| formula | symmetry | functional | result |
|---|---|---|---|
| MnTa2Te4 | C2/m | r2SCAN | per-atom electron population of the occupied Mn(3d) states 5.4; centroid of the occupied Mn 3d PDOS (EF = 0) -3.72 eV; per-atom electron population of the occupied Ta(5d) states 4.1; centroid of the occupied Ta 5d PDOS (EF = 0) -2.42 eV; per-atom electron population of the occupied Te(5s) states 1.8; centroid of the occupied Te 5s PDOS (EF = 0) -11.85 eV |
| Ca2Rh5GaSi2 | P4/mbm | r2SCAN | per-atom electron population of the occupied Rh(4d) states 8.6; centroid of the occupied Rh 4d PDOS (EF = 0) -2.74 eV; per-atom electron population of the occupied Ga(4s) states 1.2; centroid of the occupied Ga 4s PDOS (EF = 0) -7.02 eV; per-atom electron population of the occupied Ga(4p) states 2.3; centroid of the occupied Ga 4p PDOS (EF = 0) -3.14 eV |
| Ag2MnF8 | C2/m | r2SCAN+U | per-atom electron population of the occupied Ag(4d) states 9.3; Ag 4d-band center vs. VBM (occupied states) -2.25 eV; per-atom electron population of the occupied Mn(3d) states 4.6; Mn 3d-band center vs. VBM (occupied states) -4.42 eV; per-atom electron population of the occupied F(2p) states 5.6; F 2p-band center vs. VBM (occupied states) -3.16 eV |
| Ti3SiN2 | P63/mmc | r2SCAN | per-atom electron population of the occupied Ti(3d) states 2.7; centroid of the occupied Ti 3d PDOS (EF = 0) -3.33 eV; per-atom electron population of the occupied Si(3p) states 2.9; centroid of the occupied Si 3p PDOS (EF = 0) -3.93 eV; per-atom electron population of the occupied N(2p) states 4.2; centroid of the occupied N 2p PDOS (EF = 0) -5.65 eV |
| EuPd2As2 | I4/mmm | r2SCAN | per-atom electron population of the occupied Eu(5d) states 1.7; per-atom electron population of the occupied Eu(4f) states 6.8; centroid of the occupied Eu 4f PDOS (EF = 0) -0.36 eV; per-atom electron population of the occupied Pd(4d) states 9.3; centroid of the occupied Pd 4d PDOS (EF = 0) -3.30 eV; per-atom electron population of the occupied As(4s) states 1.5 |
| ScAlSn | Cmcm | r2SCAN | per-atom electron population of the occupied Sc(3d) states 1.9; centroid of the occupied Sc 3d PDOS (EF = 0) -1.80 eV; per-atom electron population of the occupied Al(3p) states 2.2; centroid of the occupied Al 3p PDOS (EF = 0) -3.80 eV; per-atom electron population of the occupied Sn(5s) states 1.3; centroid of the occupied Sn 5s PDOS (EF = 0) -7.66 eV |
| TaPt8Ga2 | C2/m | r2SCAN | per-atom electron population of the occupied Ga(4p) states 2.3; centroid of the occupied Ga 4p PDOS (EF = 0) -4.64 eV |
| C18H12 | P21/c | r2SCAN+rVV10 | per-atom electron population of the occupied C(2p) states 3.1; C 2p-band center vs. VBM (occupied states) -5.38 eV; per-atom electron population of the occupied H(1s) states 0.7; H 1s-band center vs. VBM (occupied states) -6.26 eV |
| Ru2PdGa3 | Cmmm | r2SCAN | per-atom electron population of the occupied Ga(4p) states 2.0; centroid of the occupied Ga 4p PDOS (EF = 0) -4.28 eV |
| Sc5CoIr4 | P4/mmm | r2SCAN | per-atom electron population of the occupied Sc(3d) states 1.9; centroid of the occupied Sc 3d PDOS (EF = 0) -2.66 eV; per-atom electron population of the occupied Co(3d) states 7.9; centroid of the occupied Co 3d PDOS (EF = 0) -1.89 eV; per-atom electron population of the occupied Ir(5d) states 8.1; centroid of the occupied Ir 5d PDOS (EF = 0) -2.99 eV |
| BaCu2BiSb | P4/nmm | r2SCAN+rVV10 | per-atom electron population of the occupied Ba(5p) states 6.0; centroid of the occupied Ba 5p PDOS (EF = 0) -13.60 eV; per-atom electron population of the occupied Cu(3d) states 9.8; centroid of the occupied Cu 3d PDOS (EF = 0) -2.88 eV; per-atom electron population of the occupied Bi(6s) states 1.9; centroid of the occupied Bi 6s PDOS (EF = 0) -11.01 eV |
| Zr2NbIr | P4/mmm | r2SCAN | per-atom electron population of the occupied Zr(4d) states 3.0; centroid of the occupied Zr 4d PDOS (EF = 0) -2.03 eV; per-atom electron population of the occupied Nb(4d) states 4.4; centroid of the occupied Nb 4d PDOS (EF = 0) -1.38 eV; per-atom electron population of the occupied Ir(5d) states 7.9; centroid of the occupied Ir 5d PDOS (EF = 0) -3.07 eV |